Calculations on epitaxial Ni strained to the in-plane lattice of W(100) (3 monolayers) with r2SCAN+rVV10 (remark: the slab's magnetism may be an artefact) yield a Φ of 4.34 eV, a shortest interfacial bond length to substrate W of 2.55 angstrom, a Bader charge per atom in the first layer of -0.36 e, a surface-layer spin moment per atom, magnitude, from Hirshfeld analysis of 1.09 μ_B and a top-layer d-band center, ε_d − E_F of -1.73 eV.
With HSE06 on r2SCAN+rVV10 geometries, we obtain for magnesium and hafnium co-doped zinc blende GaN, 25 at.% Mg and 25 at.% Hf on the cation sublattice (stress-free, one quasi-random Ga24Mg12Hf12N48 cell) (remark: not checked against measurements) a valence band offset relative to the wurtzite phase (anion-aligned) of -0.13 eV and a ΔCBM vs. wurtzite, anion alignment of -0.34 eV.
Calculations on the V-for-Nb substitution at a (11-20)-plane 180° domain wall in the R3c phase of LiNbO3 (the Y wall, charge 0, defect at (0.5, 0.5, 0.5) of the non-polar parent's rhombohedral cell, one defect per 82 Å² of wall) with LDA on r2SCAN+rVV10 geometries (remark: not checked against measurements) yield a defect binding energy at the domain wall, where positive values favour binding of 0.004 eV and a defect energy offset between the two domains, magnitude of 0.000 eV.
Calculations on CH2CHCHO adsorbed on Cu(111) with detailed balance with unit sticking on optB88-vdW//rev-vdW-DF2 (remark: the same calculation in rev-vdW-DF2 missed its lab check on binding energies) yield a log10 k_des(200 °C) in s⁻¹ of 9.7, a log10 k_des(300 °C) in s⁻¹ of 11.1 and a log10 k_des(400 °C) in s⁻¹ of 12.0.
With rev-vdW-DF2, we obtain for the reaction AlCl3* + ScI3* → AlCl3I* + ScI2* on Al/Sc-terminated Al3Sc(111) (remark: this method puts whole depositions too far uphill) a reaction energy with each species adsorbed separately of 1.31 eV.
Calculations on the gas-phase dissociative electron attachment e⁻ + Nb(NtBu)(NEt2) → Nb(NtBu)⁻ + NEt2 with B2GP-PLYP-D3(BJ)//ωB97X-D3(BJ) (remark: not checked against measurements; a ground state's spin is unsure; spin-contaminated) yield a thermochemical onset at 0 K of 2.69 eV.
Calculations on the process ClF(g) + e⁻ → Cl(g) + F⁺(g) + 2e⁻ with PBE0-D3(BJ)//ωB97X-D3(BJ) (remark: not checked against measurements) yield a thermochemical onset at 0 K of 19.97 eV.
With r2SCAN ΔSCF, we obtain for a Ga atom (neighbours O at 1.85, 1.86, 1.93 and 2.24 Å; H at 1.69 Å; nearest metal In at 3.08 Å; 1.69 Å from the defect) at an O vacancy holding one H (charge +1; as H on metal; the missing O was bonded to 2 In and 2 Ga; nearest metals Ga at 1.8 Å, Ga at 2.0 Å, In at 2.3 Å, In at 2.4 Å and Ga at 3.4 Å) in amorphous In-Ga-Zn oxide (In:Ga:Zn = 4:1:1) (remark: not checked against measurements; a learned potential made the glass; without the cell's charged background, about 0.2 eV higher per unit of positive charge) a Ga 2p core-level shift (CLS) from the mean Ga binding energy in the pristine film of 0.53 eV.
Calculations on a Si atom (in C4H15HfN2O3Si; bonded to H, O and 2 N) of the adsorbed product of the step Hf-O-H* + SiH(NMe2)3 → Hf-O-SiH(NMe2)2* + HNMe2 (earlier: HfCl4 binds at O-H and loses Cl as HCl, then H2O replaces the grafted group's Cl with OH, releasing HCl (three times)) on low-cristobalite SiO2 (101) facet terminated by single silanols at 4.9/nm² (coverage 0.61 per nm²) with HSE06 ΔSCF on r2SCAN+rVV10 geometries (remark: its lab check passed, but had no case like this; the product may have lower forms) yield a Si 2p3/2 core-electron binding energy (CEBE) from the adsorbate-free substrate's vacuum level on a scale anchored to one measured line of 107.22 eV and a ΔE_B(Si 2p3/2) relative to the substrate line of -1.47 eV.
Calculations on trimethylchlorosilane (TMCS) adsorbed on clean W(110) (coverage 0.88 per nm², intact) with rev-vdW-DF2 (remark: at best metastable, as a reacted form is lower in r2SCAN+rVV10) yield a shortest bond length between an Cl atom of the adsorbate and an W atom of the surface of 2.66 angstrom.
Calculations on COS on bare NiSi(010), Miller indices referred to the Pnma cell with b as the short axis (coverage 0.89 per nm², intact) with r2SCAN+rVV10 (remark: the thin slab distorts; the surface is metastable, as it has a lower form) yield a sum of the net atomic Bader charges over the adsorbate of -1.73 e and a ΔΦ of 0.05 eV.
With HSE06 on r2SCAN geometries, we obtain for an In atom (neighbours O at 2.09, 2.10, 2.11, 2.18 and 2.24 Å; nearest metal Ga at 3.19 Å; 4.28 Å from the defect) at an O vacancy (charge +1; the missing O was bonded to 1 In and 3 Ga; nearest metals Ga at 1.9 Å, Ga at 2.2 Å, Ga at 2.3 Å, In at 2.5 Å and Ga at 3.4 Å) in In-Ga-O in the amorphous phase (In:Ga at. ratio 1:5) (remark: a learned potential made the glass; this form is never the stable one in HSE06) an integrated s spin density within the atom's PAW sphere of 0.004 electrons, a p contribution to the atom's net spin in its projector augmented-wave (PAW) sphere of 0.002 electrons and a net spin of d character in the atom's projector augmented-wave sphere of 0.000 electrons.
Calculations on an isolated neutral Cr–Zn atom pair (lowest electronic state found, relative to the separate atoms) with scalar-relativistic PBE0 (remark: not checked against measurements) yield an interatomic potential at 0.6 Å of 624.7 eV, an interatomic potential at 0.7 Å of 358.3 eV, an interatomic potential at 0.8 Å of 218.9 eV, an interatomic potential at 0.9 Å of 138.2 eV, an interatomic potential at 1 Å of 88.92 eV and an interatomic potential at 1.1 Å of 57.92 eV.
Calculations on a Zn atom (bonded to 5 O at 1.89 to 2.36 Å) in non-crystalline In–Ga–Zn oxide with [In]:[Ga]:[Zn] = 1:1:4 (defect-free, quenched sample 1) with HSE06 on r2SCAN geometries (remark: such values missed their lab check; a learned potential made the glass; the sign means little, as η is near 1) yield a ⁶⁷Zn NQCC (C_Q) of -31.4 MHz.
Calculations on an isolated neutral Rb–Tc atom pair (lowest electronic state found, the interaction energy over the bare nuclei's repulsion) with scalar-relativistic r2SCAN (remark: not checked against measurements) yield a screening function φ(0.8 Å) of 0.0170 and a screening function φ(0.9 Å) of 0.0121.
With r2SCAN meta-GGA, we obtain for a N monovacancy paired with a Zr dopant on an Al site in wurtzite AlN [#186] (in its lowest form at each charge) (remark: not checked against measurements) a lowest principal value of the force dipole tensor at defect charge q = 0 (positive when it dilates the crystal) of 5.1 eV, an intermediate eigenvalue of the elastic dipole tensor in charge state 0 (positive for lattice expansion) of 7.8 eV and a maximum eigenvalue of the elastic dipole tensor P_ij for q = 0 (positive = expansive) of 12.8 eV.
Calculations on an H atom (neighbours Ga at 1.72 Å (which has 5 O), Zn at 1.78 Å (4 O); nearest O at 2.40 and 2.54 Å) at interstitial H (charge -1; as H on metal; nearest metals Ga at 1.7 Å, Zn at 1.8 Å, Ga at 2.5 Å, In at 2.9 Å and In at 3.2 Å) in amorphous InGaZnO4 (cooled at 3 K/ps) with r2SCAN meta-GGA (remark: such values missed their lab check, which had only other elements; a learned potential made the glass; usually not the lowest form at this charge) yield a quadrupolar coupling C_Q(²H) of 0.070 MHz and an electric field gradient asymmetry parameter of 0.10.
With r2SCAN+rVV10, we obtain for Ga,Sc-codoped t-Hf0.5Zr0.5O2 (P42/nmc) with 3.12% Ga and 3.12% Sc on the cation sublattice and 1.56% of O sites vacant for charge compensation (stress-free, one quasi-random Hf15Zr15GaScO63 cell) (remark: this method missed its lab check) an energy relative to the polar o-phase (Pca2_1) of 22.2 meV per formula unit.
Calculations on the etch step (*Si)2Si(OH)2 + H2O(g) → (*Si)Si(OH)3 + *SiH (H2O breaking the Si-Si back bond; once the site has reacted with 1 H2O) on H-covered Si0.5Ge0.5(100) surface (2×1, 1 H on each dimer atom) (at the Si that starts bonded to O at 1.64, O at 1.65, Si at 2.36 and Si at 2.36 Å, whose 2.36 Å bond breaks, 1.22 nm² cell) with transition-state theory on HSE06-D3(BJ)//r2SCAN+rVV10 (remark: r2SCAN+rVV10 missed its lab check on barriers; one random arrangement of the alloy) yield a log10 of the forward rate per vacant site (s⁻¹) from the gas at a reactant partial pressure of 1 Torr and 25 °C of -13.0, a log10 of the forward rate per vacant site (s⁻¹) from the gas at a reactant partial pressure of 1 Torr and 250 °C of -6.8, a log10 of the forward rate per vacant site (s⁻¹) from the gas at a reactant partial pressure of 1 Torr and 600 °C of -3.4, a log10 of the rate constant in s⁻¹ for passage from the adsorbed state through the TS at 25 °C of -10.2, a log10 of the rate constant in s⁻¹ for passage from the adsorbed state through the TS at 250 °C of -0.9 and a log10 of the rate constant in s⁻¹ for passage from the adsorbed state through the TS at 600 °C of 4.1.
Calculations on Si-N bond breaking by H2O (H3PO4-assisted, aqueous, Si3N4 cluster model Si(NH2)F2-NH2) (3 further explicit waters, etchant at 1 mol/L, associative path) with PBE0-D3(BJ)/SMD//B3LYP-D4 (remark: this method missed its lab check; the change with temperature is unreliable; ωB97M-V's Si-N barriers are far below those from measured etch rates) yield a log₁₀(k_TST/s⁻¹) per bond (80 °C, [etchant] = 1 M) of 3.0 and a log₁₀(k_TST/s⁻¹) per bond (160 °C, [etchant] = 1 M) of 5.1.
Calculations on the reaction Ru(EtCp)2 → C14H17Ru* + H* (by C-H scission, on the surface's metal atoms; Ru(EtCp)2 = bis(ethylcyclopentadienyl)ruthenium) at a full inhibitor layer of 1,2,4-triazole (bound by triazole → C2H2N3* + ½ H2; 5.6 per nm²) on pristine (100) surface of TiN (1.78 nm² cell) with rev-vdW-DF2//r2SCAN+rVV10 (remark: not checked against measurements; from a constrained structure, not a true saddle) yield a transition-state energy relative to the separated reactants of 2.88 eV, an activation barrier relative to the adsorbed state of 3.82 eV and a change in transition-state energy on inhibition, inhibited minus uninhibited, most favourable site on each surface of 2.40 eV.
With ωB97M-V//ωB97X-D3(BJ), we obtain for the gas-phase dissociation InHCl2⁻ → InHCl + Cl⁻ (remark: not checked against measurements) an energy of dissociation at 0 K of 2.07 eV.
With HSE06 hybrid DFT, we obtain for wurtzite AlN with Be on 8.33% of the cation sites and Hf on 8.33% of the cation sites (stress-free, one quasi-random Al40Be4Hf4N48 cell, single domain) (remark: not checked against measurements) an e33 of 1.65 C/m2, an e31 of -0.73 C/m2, an e15 of -0.27 C/m2 and an e31,f of -1.38 C/m2.
Calculations on Li on Cu's site in CuAl2 [I4/mcm] (rich limits set by the pure elements or spontaneous vacancies, ignoring other compounds) with PBEsol on r2SCAN geometries (remark: not checked against measurements) yield a Li impurity formation energy in the Cu-rich limit, referenced to bulk Li of 0.65 eV and a Li impurity formation energy in the Al-rich limit, referenced to bulk Li of 0.13 eV.
Calculations on H_i in a-In-Ga-Zn-O (In:Ga:Zn = 5:1:6) (162-atom sample no. 1) with r2SCAN + transition-state theory (remark: a learned potential made the glass; the activation energy is too high, to judge by measurements) yield a log₁₀(D / cm² s⁻¹) in charge state +1 at 100 °C of -15.8, a log₁₀(D / cm² s⁻¹) in charge state +1 at 200 °C of -12.8, a log₁₀(D / cm² s⁻¹) in charge state +1 at 300 °C of -10.8 and a log₁₀(D / cm² s⁻¹) in charge state +1 at 400 °C of -9.4.
With PBEsol (partly with r2SCAN force constants) + T-matrix and Boltzmann transport, we obtain for Sc on C's site in 4H-SiC [P63mc] (4H polytype, hexagonal (h) C site, charge +1, Sc relaxed off the site, like an interstitial beside a vacancy, no free-carrier scattering, 1e20 defects/cm³, averaged over directions) (remark: the same calculation in r2SCAN missed its lab check on dopants that give free carriers; the defect's scattering is probably a little low; from a small supercell, whose images affect the defect strongly) a κ_L (300 K, defect IFC perturbation only) of 184 W m-1 K-1.
Calculations on an H atom (neighbours Zn at 1.76 Å (which has 4 O), Zn at 1.80 Å (4 O); nearest O at 2.29 and 2.41 Å) with the most spin in its sphere at interstitial H (charge 0; as H on metal; nearest metals Zn at 1.8 Å, Zn at 1.8 Å, Zn at 2.4 Å, Zn at 3.0 Å and Zn at 3.1 Å) in In-Zn-O in the amorphous phase (In:Zn at. ratio 1:3) with LAK on r2SCAN geometries (remark: a learned potential made the glass; the structure isn't a minimum in HSE06; this form is never the stable one in HSE06) yield an integrated s spin density within the atom's PAW sphere of 0.174 electrons.
With ωB97X-D3(BJ), we obtain for an intermediate of the gas-phase ligand exchange Ir(acac)(CO)2 + BH3 → IrH(CO)2 + BH2OC(CH3)(CHC(CH3)(O)) (singlet, with both the old and the new bonds; acac: acetylacetonate) a distance between the B and O atoms that become bonded in the reaction of 1.48 angstrom and a B-O Mayer bond order (bond formed by the reaction) of 0.78.
With r2SCAN+rVV10//rev-vdW-DF2, we obtain for dissociation of adsorbed Al(CH3)I into Al(CH3)* and I* on Al-terminated Al3Ti(110) (remark: the same calculation in rev-vdW-DF2 missed its lab check; the top lies below the separated reactants or products) an activation barrier relative to the adsorbed reactant of 0.05 eV.
With ωB97X-D3(BJ), we obtain for gaseous V(NMe2)4 (name: tetrakis(dimethylamido)vanadium) a Hirshfeld charge of the vanadium atom of 0.43 e, a sum of Hirshfeld atomic charges within each NMe2 ligand of -0.11 e, an integrated spin density on the V atom (Hirshfeld partitioning) of 1.00 and a spin population per NMe2 group (Hirshfeld) of 0.00.
With ωB97M-V//PBE0-D3(BJ), we obtain for the gas-phase reaction CH3CHNCH3 → CH3CHNCH2 + H (remark: not checked against measurements) a ΔH_r(T = 298 K) of 368.9 kJ/mol.
Calculations on the (2 2 -1) surface plane of MoSi2 (C11b structure, unreconstructed, vicinal to (110), lowest-energy edge termination in PBEsol at midway chemical potentials, whose least coordinated atom is Si with 5 neighbours, with 1 more Si atom per period than the crystal and its terraces would have) with r2SCAN+rVV10 on rescaled PBEsol geometries (remark: not checked against measurements) yield an electron work function of 4.27 eV.